Compound; Space group; System; Theory; Remark; Result
O interstitial at the Σ5 (310)/[001] symmetric tilt GB in Cu3Au-type Al3Sc; -; solute concentration at the boundary of 1 atom/1.06 nm²; GGA-PBEsol; not checked against measurements; Rice-Wang change in the work of separation per solute atom (negative if embrittling) (solute left where the cleavage finds it) -0.65 eV
N solute atom at a CSL interface of Rh(111) and Ti(0001); -; one solute atom per 1.00 nm², with Ti strained 1.6% and 1.6% to fit a 16:13 surface-cell match at 13.9° rotation; r2SCAN meta-GGA; "this method missed its lab check; an idealized interface, with no sites tried inside the Ti; a lower, rearranged form isn't counted; the conductor would break within itself first"; "Rice-Wang change in the work of separation per solute atom (negative if embrittling) (solute on the Ti fracture surface) -1.03 eV; change in the work of separation per area (solute on the Ti fracture surface) -0.16 J/m²"
gas-phase dissociative ionization e⁻ + SiF2(OMe) → SiF2⁺ + OCH3 + 2 e⁻; -; -; PBE0-D3(BJ)//ωB97X-D3(BJ); not checked against measurements; thermochemical threshold energy at 0 K 13.44 eV
product complex of the gas-phase silylation Ru(acac)2(CO)2 + Si2H6 → Ru(SiH3)(acac)(CO)2 + SiH3OC(CH3)(CHC(CH3)(O)); -; "singlet; acac: acetylacetonate"; PBE0-D3(BJ)//ωB97X-D3(BJ); not checked against measurements; enthalpy at 298 K relative to the separated reactants -65.8 kJ/mol
4H-SiC; P63mc; As on Si's site next to a vacancy of C, 4H polytype, charge +2, spin 1/2, on the hexagonal site of C and the hexagonal site of Si, about C3v symmetry; r2SCAN on HSE06 geometries; -; "net spin on all the As atoms 0.22 electrons; net spin on all the C atoms 0.32 electrons; net spin on all the Si atoms 0.46 electrons"
(2×2)-O_hcp/Ru(0001) at θ_O = 0.25; -; "Mo atom (in Cl4Mo; bonded to 4 Cl, and to 3 Ru of the surface) of reacted MoCl5 (split into Cl4Mo (on Ru) and Cl (on Ru)), adsorbed at an areal density of 0.99/nm²"; PBEsol ΔSCF on r2SCAN+rVV10 geometries; "not checked against measurements; other products may be lower; less sure for a transition metal in a compound"; core-level Mo 3d5/2 binding-energy shift (relative to Mo bonded to 6 C in gaseous hexacarbonylmolybdenum, after adding the adsorbate-free surface's work function) -1.00 eV
surface decomposition of CH2CCHC* to CHCCHC* + H* on the Al termination of θ-CuAl2(001); -; -; rev-vdW-DF2; the surface itself rearranges; "C-H distance in the transition state (breaking bond) 1.83 Å; magnitude of the transition state's imaginary frequency (rigid slab) 604 cm-1; net Bader charge on the adsorbate in the transition state -3.83 e; zero-point correction to the forward barrier -0.19 eV"
the gas-phase dissociative electron attachment e⁻ + WF5(NCO) → WF4(NCO)⁻ + F; -; -; B2GP-PLYP-D3(BJ)//ωB97X-D3(BJ); not checked against measurements; thermochemical threshold energy at 0 K 2.33 eV
near-interface Ga dangling bond backed by three N, Al2SiO5 on GaN(0001); -; 0.9 Å into the GaN from interface 1, the Ga face, (0001), of GaN against Al2SiO5, total charge 0, reaction: Ga• + H2 → Ga-H + H; HSE06 hybrid DFT; "one path at one site in one model; the end was held apart, and is no minimum; the released atom ends up bonded, not free; not checked against measurements"; energy of the final state relative to the neutral dangling bond alone and H2 in the gas 1.54 eV
(101)-oriented α-cristobalite SiO2 with a starting surface fluorine density of 4.9 atoms/nm² and HF then adsorbed to 3.7 molecules/nm²; -; reaction HF(g) → HF(surface, split or whole), simulation cell with a 1.63 nm² cross-section parallel to the surface; r2SCAN+rVV10; "not checked against measurements; a rebuilt layer, which a real surface needn't reach"; "mean reaction energy (from zero up to this coverage) -0.58 eV; mean reaction energy (from 2.5 per nm² up to this coverage) -0.51 eV"
Si; Fd-3m, no. 227; ordered alloy formed by replacing 1 out of every 16 Si atoms with O, Si15O, Imm2, net charge 0, shear plane (111), shear direction [11-2], other σij = 0; GGA-PBEsol; the cell distorts with no load, and only one orientation of that was followed; "true shear stress (at 21% shear strain) 5.33 GPa; true shear stress (at 24.5% shear strain) 5.44 GPa; true shear stress (at 28% shear strain) 5.44 GPa"
interfacial Si vacancy (V_Si) at SiO2/Si(001), model 3; -; 4.8 Å into Si from interface 2, 4-fold Si-coordinated site; HISS; "one site in one model; one charge is only metastable; a nearby site is lower; a lower state of another sort isn't counted; the defect moves or rebonds away from this site; the carrier is trapped on other atoms nearby; not converged with the cell's size; the same calculation in HSE06 missed its lab check"; transition level above valence band of Si (-1/-2) 1.59 eV
non-crystalline In–Ga–Zn oxide with [In]:[Ga]:[Zn] = 1:3:2; -; "O atom (bonded to 1 In and 3 Zn; 3.55 Å from the defect) at an O vacancy holding two H (charge +2; as one H on metal and a hydroxyl; the missing O was bonded to 2 In and 1 Ga; nearest metals Ga at 1.9 Å, In at 2.1 Å, In at 2.2 Å, Ga at 3.2 Å and Ga at 3.2 Å)"; r2SCAN meta-GGA; "not checked against measurements; a learned potential made the glass; without the cell's charged background, about 0.2 eV higher per unit of positive charge; with the core hole its sign may differ"; "initial-state O 1s binding-energy shift (relative to its element's mean in the defect-free film) 0.04 eV; initial-state O 1s binding-energy shift (relative to the same atom without the defect) 0.27 eV"
B at the Σ13 symmetric tilt grain boundary of bcc Mo with boundary plane (431) and tilt axis [-111]; -; solute concentration at the boundary of 1 atom/1.01 nm²; RPBE; only its sign in r2SCAN was checked against measurements; Rice-Wang change in the work of separation per solute atom (negative if embrittling) (solute at its most stable site on either fracture surface) 0.34 eV
polar Pca2₁ phase of HfO2 with 6.25 cat.% Mg and 12.5 cat.% Ta; -; fully relaxed (zero stress), one Hf26Ta4Mg2O64 SQS realization, single ferroelectric domain, Voigt axes 1 ∥ long lattice vector and 3 ∥ P counted from fluorite; GGA-PBEsol; not checked against measurements; "elastic constant C11 355 GPa; elastic constant C22 381 GPa; elastic constant C33 375 GPa; elastic constant C23 123 GPa; elastic constant C13 102 GPa; elastic constant C12 137 GPa"
V_O in a-In-Zn-O (In:Zn = 1:1); -; sample #3, 162 atoms; HSE06 (relaxed in HSE06); "a learned potential made the glass; not checked against measurements"; long-range migration barrier from the deepest site (charge +2) 1.03 eV
baddeleyite-type HfO2; -; H at an interstitial site complexed with a C-on-O substitution (H_i–C_O), O sublattice position coordinated by 4 Hf atoms, mean separation 2.20 Å, total spin magnetization 1 μB (charge state -2), 0 μB (charge state -3); HISS; "one charge is never the lowest (negative U); the pair isn't bound at some charges; such values missed their lab check"; "vertical emission energy if radiative (electron capture at charge -2) 1.66 eV; vertical photoionization energy (electron release from charge -3) 3.75 eV"
β-Si3N4(0001) surface with 6.0 NH2 and 6.0 NH groups per nm²; -; "etch step (*N)2Si(OH)2 + H2O(g) → (*N)Si(OH)3 + *NH (H2O breaking the Si-N back bond; once the site has reacted with 1 H2O; the site also has a dative bond to *NH2), simulation cell with a 1.50 nm² cross-section parallel to the surface"; r2SCAN+rVV10; -; "zero-point correction to the activation barrier (from the adsorbed state) -0.04 eV; zero-point correction to the transition-state energy (relative to the separated reactants) 0.05 eV; zero-point correction to the adsorption energy before reaction 0.09 eV"
TiN(111) with 1 ML NH on the next N sites and adsorbed N2H4; -; intact molecule, surface coverage 1.08 nm^-2; r2SCAN+rVV10; "not checked against measurements; an idealized termination"; adsorption energy (negative if bound) -0.38 eV
orthorhombic Ta3N5; Cmcm, no. 63; B-on-N substitution (B_N), Wyckoff 4c, CN = 4 (Ta), d_avg = 2.14 Å; HSE06 hybrid DFT; -; "distance from the B atom to its nearest neighbour, N (charge +6) 1.47 Å; displacement of the B atom from the lattice site (charge +6) 3.20 Å; distance from the B atom to its nearest neighbour, N (charge +5) 1.47 Å; displacement of the B atom from the lattice site (charge +5) 3.20 Å; distance from the B atom to its nearest neighbour, N (charge +2) 1.43 Å; displacement of the B atom from the lattice site (charge +2) 2.30 Å"
non-crystalline In-Zn oxide of metal composition In:Zn = 2:1; -; "O atom (neighbours In at 2.09 Å (which has 4 O), In at 2.18 Å (5 O), In at 2.21 Å (6 O), In at 2.26 Å (5 O); 2.44 Å from the defect) at an O vacancy holding one H (charge +1; as H on metal; the missing O was bonded to 4 In; nearest metals In at 2.1 Å, In at 2.2 Å, In at 2.6 Å, In at 3.0 Å and In at 3.5 Å)"; HSE06 on r2SCAN geometries; "such values missed their lab check; a learned potential made the glass"; "quadrupole coupling C_Q of ¹⁷O -2.12 MHz; field-gradient asymmetry η 0.81"
magnesium-doped tetragonal Hf0.5Zr0.5O2 (space group P42/nmc) with Mg on 3.12% of its cation sites and compensating vacancies on 1.56% of its O sites; -; epitaxially strained to the (001) plane of the polar phase at -1% biaxial strain, in its own lowest-energy orientation, single Zr16Hf15MgO63 SQS; r2SCAN meta-GGA; not checked against measurements; "shortest edge of the pseudocubic cell 4.999 Å; middle edge of the pseudocubic cell 5.098 Å; longest edge of the pseudocubic cell 5.205 Å"
reaction Rh(C2H4)2(acac)(g) + 19/4 O2(g) → Rh(s) + 2 C2H4(g) + 3 CO2(g) + 2 CO(g) + 7/2 H2O(g); -; acac: acetylacetonate; CCSD(T) with measured sublimation enthalpies; -; reaction enthalpy at 298 K -19.84 eV
clean Si(001)-(2×1) surface with a nearby As atom in the nearest equivalent top site without a bond to the reaction site; -; reaction GeH4(g) → GeH3* + H* (dissociative adsorption) at the two atoms of one dimer (bare Si and bare Si), cell cross-section 2.36 nm² parallel to the surface; transition-state theory on r2SCAN+rVV10; this method missed its lab check on barriers; "log10 of the rate constant of crossing the barrier in s⁻¹ (from the adsorbed state, 800 °C) 10.7; log10 of the rate constant of crossing the barrier in s⁻¹ (from the adsorbed state, 1000 °C) 11.0"
borophosphosilicate glass with a 3:2:14 molar ratio of boron to phosphorus to silicon (model composition Si28B6P4O75); -; reaction Si-O + NH3 → Si-NH2 + H-O of one molecule with one Si-O bond, one bond selected for low product energy, r = 1.65 Å, CN(attacked Si) = 4 O, CN(leaving O) = 1 P + 1 Si, angle at the leaving atom 137°; r2SCAN+rVV10; "barely checked against measurements; the glass is a bond-switching model; probably about 0.2 eV too low, to judge by coupled cluster on molecules"; "transition-state energy (relative to the free gas and the empty glass) 0.61 eV; activation barrier (from the molecule's lowest state beside the bond) 0.92 eV"
vacant O site near the interface of (001)-oriented monoclinic HfO2 on amorphous SiO2; -; 2.2 Å into the amorphous SiO2 from interface 1, total charge 0, reaction: Si-Si + H2 → Si-H + H-Si; HISS; "one path at one site in one model; an end point may not be fully relaxed; may include a change elsewhere in the stack; the path dips below its end; not checked against measurements"; energy of the final state relative to the neutral site alone and H2 in the gas -0.64 eV
monoclinic ZrO2; -; Rh-on-Zr substitution (Rh_Zr), spin state with total moment 3 μB for defect charge +2 and 2 μB for defect charge +1; HSE06 hybrid DFT; the same atoms are lower as another defect; "mass-weighted displacement ΔQ between the charge states (+2/+1) 2.46 amu^½ Å; largest displacement of an atom between the charge states (+2/+1) 0.13 Å"
SiO2 on Si0.75Ge0.25(001) strained to Si; -; Si dangling bond (backed by two Si and one Ge, a model of the Pb1 centre) near the interface, 1.0 Å into the Si0.75Ge0.25 from interface 1, total charge 0, reaction: Si-H + H2O → Si-OH + H2; r2SCAN + transition-state theory with a kT/h prefactor; "one path at one site in one model; the products have a lower arrangement; not checked against measurements"; "log10 of the zero-point-corrected reverse rate per second (at 125 °C) -5.4; log10 of the zero-point-corrected reverse rate per second (at 400 °C) 2.3"
non-crystalline Ga-Zn oxide of metal composition Ga:Zn = 5:1; -; "Ga atom (bonded to 4 O; 3.39 Å from the defect) at interstitial H (charge -1; as H on metal; nearest metals Ga at 1.7 Å, Ga at 2.0 Å, Ga at 2.5 Å, Zn at 2.9 Å and Ga at 3.1 Å)"; LAK on r2SCAN geometries; "such values missed their lab check; a learned potential made the glass; usually not the lowest form at this charge"; quadrupole coupling C_Q of ⁷¹Ga -15.8 MHz
an adlayer of atomic N on Co/Si-terminated CoSi2(110); -; 1.21 nm² cell; r2SCAN+rVV10//rev-vdW-DF2; "not checked against measurements; the surface itself rearranges; lies above a mixture of thinner and denser layers in rev-vdW-DF2; may be far too high, as forms that rebuild the surface were set aside"; mean formation energy per adsorbate (13.2 per nm², against N2(g)) -0.66 eV
amorphous InGaZnO4 (cooled at 270 K/ps); -; "Ga atom (bonded to 4 O; 3.79 Å from the defect) at an O vacancy holding one H (charge -1; as H on metal; the missing O was bonded to 2 In, 1 Ga and 1 Zn; nearest metals Ga at 1.8 Å, Zn at 1.9 Å, In at 2.3 Å, In at 3.5 Å and In at 3.6 Å)"; HSE06 on r2SCAN geometries; "such values missed their lab check; a learned potential made the glass; metals trap two of the electrons, and in HSE06 such forms are almost never as stable as charge +1; includes a lasting rearrangement of the glass"; quadrupole coupling C_Q of ⁷¹Ga 16.6 MHz
atomic Cl adsorbed on amorphous Si2N2O with 1.7 NH2, 3.4 OH and 3.4 NH per nm²; -; areal density of adsorbates: 0.85 nm⁻²; RPBE-D3//r2SCAN+rVV10; "not checked against measurements; one small patch, and a learned potential made the glass; the surface is metastable, as it has a lower form"; "adsorption energy (negative if bound) -1.29 eV; adsorption energy (against half a free Cl2 molecule) 0.01 eV"